DFT results

(0001) slab in vacuum with 7 cation layers cleaved from bulk wurtzite ZnO (space group P6_3mc), 2×2 cell, with 2 × (OH⁻ added on the positive face and H⁺ added on the negative face), doped with 2 N for O and 1 O vacancy per 36 Å² cell, dopants in the outermost cation layer at the polarization's negative face; r2SCAN+rVV10 (remark: not checked against measurements); mean number of cations bound to NH: 3; mean bond length of NH: 1.91 Å; mean Bader charge of NH: -0.99 e; shortest distance from O vacancy to N: 3.21 Å; distance between the two closest N atoms: 3.17 Å; mean Δ(bond vector) far from dopants: 0.00 Å